r²SCAN+rVV10 predicts that hexagonal La5 P1 Sb4 (P6_3/mmc, hexagonal) has a formation energy of -1.50 eV atom⁻¹.
DFT (r2SCAN) gives monoclinic Ca2 O6 Ta1 W1 (P2_1/c, monoclinic) a formation energy of -2.86 eV atom⁻¹.
r²SCAN+rVV10 predicts that orthorhombic Al1 Sc1 Se5 Zr1 (Pnma, orthorhombic) has a D_calc of 4.35 g/cc, an energy above the convex hull of competing phases of 35 meV/atom and a cohesive energy (E_coh) of 4.92 eV atom⁻¹.
DFT (r2SCAN) predicts that hexagonal N1 Sc3 (P6_3/mmc, hexagonal) has a maximum atomic magnetic moment μ_max of 0.45 Bohr magnetons, a magnetization of 0.29 T and a spin polarization ratio at the Fermi energy (absolute value) of 23 %.
hybrid DFT (HSE06) gives monoclinic Mg3 Mn1 N4 Sc1 (P2_1/m, monoclinic) a calculated band gap of 1.39 eV.
r²SCAN+U predicts that monoclinic Ac2 Cr1 Ni1 O6 (C2/m, monoclinic) has a magnetic moment of 0.40 Bohr magnetons per atom.
r²SCAN+rVV10 gives NpPd2Sb (P63/mmc) (remark: the magnetic order is undecided) a maximum atomic magnetic moment μ_max of 3.71 Bohr magnetons, a magnetization of 0.56 T and a spin polarization ratio at the Fermi energy (absolute value) of 35 %.
DFT (r2SCAN) gives tetragonal Al2 Ge2 Mg1 Mn3 (P-4m2, tetragonal) a modulus of rigidity of 44 GPa and a modulus of elasticity of 109 GPa.
DFT (r2SCAN) predicts that monoclinic Mo1 O6 Ru1 Sc1 (Pc, monoclinic) has a formation energy of -2.27 eV atom⁻¹.
r²SCANh gives Li31Mg7Mn6N26 (P1) a calculated band gap of 0.64 eV.
DFT (r2SCAN) gives orthorhombic Mn1 O1 S3 Sr2 (Cmc2_1, orthorhombic) a maximum atomic magnetic moment μ_max of 4.13 Bohr magnetons, a magnetization of 0.00 T and an energetic preference for ferromagnetism over the lowest-lying alternative ordering of -50 meV per magnetic atom.
DFT (PBEsol) gives Ti4Mn4Al (R-3) a volume per atom of 13.0 A^3/atom.
r²SCAN+U predicts that triclinic Co3 I1 La4 O14 (P1, triclinic) has a volume per atom of 13.3 A^3/atom.
DFT (r2SCAN) predicts that trigonal Cs1 Te2 Ti1 (P-3m1, trigonal) has a formation energy of -1.01 eV atom⁻¹.
hybrid DFT (HSE06) predicts that monoclinic O5 Pd3 Ti1 (P2/m, monoclinic) has a magnetic moment of 0.00 Bohr magnetons per atom.
r²SCAN+rVV10 gives triclinic Bi1 Ga5 P4 (P1, triclinic) a volume per atom of 21.4 A^3/atom.